DFT results

| formula | space group | case | method | remark | result | experiment |
|---|---|---|---|---|---|---|
| Pd2Co3 | R-3m | - | EAM (force field) | - | polycrystalline shear modulus in the Voigt-Reuss-Hill approximation 61.63 GPa; E_VRH 166.3 GPa; c11 286.9 GPa; c12 142.1 GPa; c13 123.7 GPa; c33 300.5 GPa | - |
| pyrite-type RuS2 | - | - | DFT-PBE | - | polycrystalline shear modulus in the Voigt-Reuss-Hill approximation 122.2 GPa; E_VRH 296.9 GPa; c11 402.9 GPa; c12 58.44 GPa; c44 96.89 GPa | - |
| ZrSiSe | P4/nmm, tetragonal | - | DFT-PBEsol | - | polycrystalline shear modulus in the Voigt-Reuss-Hill approximation 80.56 GPa; E_VRH 196.7 GPa; c11 235.1 GPa; c12 73.78 GPa; c13 80.74 GPa; c33 143.6 GPa | - |
| ReFePtNi | Pmmm, orthorhombic | - | SevenNet-l3i5 (machine-learned potential) | not the ground state; doubtful: it relaxed to a cell whose proportions differ from the given one's by over 8% | polycrystalline shear modulus in the Voigt-Reuss-Hill approximation 73.47 GPa; E_VRH 199.8 GPa; νH 0.359; vL (polycrystal) 4.606 km s⁻¹; polycrystalline transverse sound velocity 2.157 km s⁻¹; Debye temperature from elastic wave velocities 307.2 K | - |
| tungstenite (WS2) | P6_3/mmc, hexagonal | - | DFT (LDA) | - | polycrystalline shear modulus in the Voigt-Reuss-Hill approximation 55.98 GPa; E_VRH 133.9 GPa; c11 267.2 GPa; c12 58.12 GPa; c13 15.66 GPa | WS2 (P63/mmc): Young's modulus 302.4 GPa (monolayer) |
| Hg3S2Se | C2, monoclinic | - | MACE-MPA-0+D3(BJ) (machine-learned potential) | - | polycrystalline shear modulus in the Voigt-Reuss-Hill approximation 13.53 GPa; E_VRH 34.53 GPa; νH 0.276; vL (polycrystal) 2.296 km s⁻¹; polycrystalline transverse sound velocity 1.277 km s⁻¹; Debye temperature from elastic wave velocities 145.1 K | - |
| Hg2SeTe | P-4m2, tetragonal | constrained to the Cd2SeTe lattice | DFT-PBE | doubtful | polycrystalline shear modulus in the Voigt-Reuss-Hill approximation 10.64 GPa; E_VRH 29.48 GPa; c11 62.57 GPa; c12 27.47 GPa; c13 37.91 GPa; c33 51.59 GPa | - |
| SnW2O8 | Cmmm, orthorhombic | - | CHGNet 0.3.0 (machine-learned potential) | - | polycrystalline shear modulus in the Voigt-Reuss-Hill approximation 99.04 GPa; E_VRH 260.6 GPa; νH 0.316; vL (polycrystal) 6.959 km s⁻¹; polycrystalline transverse sound velocity 3.610 km s⁻¹; Debye temperature from elastic wave velocities 522.5 K | - |